{"formula": "tetragonal CaPdF₄", "sg": "I4/mcm, tetragonal", "case": "non-spin-polarized", "xc": "r2SCAN+rVV10", "enthalpy of formation [eV atom⁻¹]": -2.85}
{"formula": "rhombohedral Co₆Rh", "sg": "R3̄, rhombohedral", "xc": "DFT-PBE", "magnetization μ_0M (PBE) [T]": 1.60}
{"formula": "monoclinic MnF₃", "sg": "C2/c, monoclinic", "measured": "density 3.701 g/cm³ (monoclinic, VF3 type, powder, 291 K, X-ray diffraction)", "xc": "DFT-HSE06", "computed smallest direct band-gap energy Eg,dir [eV]": 2.37, "ρ [g/cc]": 3.41}
{"formula": "CuMn2O3", "sg": "Immm", "xc": "DFT-r2SCAN", "computed VBM–CBM gap [eV]": 0.00}
{"formula": "BaSr2As2", "sg": "P-3m1", "case": "compare: mixture", "xc": "DFT (LDA)", "computed LDA band gap [eV]": 1.23}
{"formula": "monoclinic Sr₄ZrRu₃O₁₂", "sg": "P2₁/c, monoclinic", "xc": "DFT-r2SCAN", "V/N [A^3/atom]": 12.6}
{"formula": "tetragonal ZnNi₂O₄", "sg": "I4₁/amd, tetragonal", "xc": "r2SCAN+U", "enthalpy of formation [eV atom⁻¹]": -1.22}
{"formula": "ReNiOs", "sg": "Ama2", "xc": "DFT-r2SCAN", "enthalpy of formation [eV atom⁻¹]": -0.07}
{"formula": "orthorhombic RbLi₃BeO₃", "sg": "Aem2, orthorhombic", "xc": "DFT-r2SCAN", "enthalpy of formation [eV atom⁻¹]": -2.10}
{"formula": "triclinic Cs₂Li₂TiO₄", "sg": "P1̄, triclinic", "xc": "G0W0 with the Bethe-Salpeter equation (from r2SCAN)", "lowest direct excitonic transition energy from G₀W₀ and the Bethe–Salpeter equation [eV]": 5.30, "computed exciton binding energy included in the optical gap [eV]": 1.31}
{"formula": "tetragonal WOBr₄", "sg": "I4, tetragonal", "measured": "formation enthalpy -130.1 kcal/mol (298 K)", "xc": "r2SCAN+rVV10", "enthalpy of formation [eV atom⁻¹]": -1.00}
{"formula": "Mn2F7", "sg": "P21/m", "xc": "r2SCAN+rVV10", "computed smallest direct band-gap energy Eg,dir [eV]": 0.80}
{"formula": "orthorhombic MgOsO₄", "sg": "Cmmm, orthorhombic", "xc": "DFT-HSE06", "computed VBM–CBM gap [eV]": 1.72}
{"formula": "bismuthinite (Bi₂S₃)", "sg": "Pnma, orthorhombic", "measured": "density 6.78 g/cm³ (bismuthinite), cohesive energy 1393.7 kJ/mol (298.15 K, enthalpy of atomisation at 298 K)", "xc": "r2SCAN+rVV10", "ρ [g/cc]": 6.81, "energy relative to the most stable decomposition products [meV per atom]": -83, "E_coh per atom [eV atom⁻¹]": 3.32}
{"formula": "Li6SrNiO6", "sg": "R-3m", "xc": "DFT-PBE", "computed VBM–CBM gap [eV]": 1.23}
{"formula": "rhombohedral Sc₂CrWO₆", "sg": "R32, rhombohedral", "xc": "DFT-r2SCAN", "computed smallest direct band-gap energy Eg,dir [eV]": 1.01}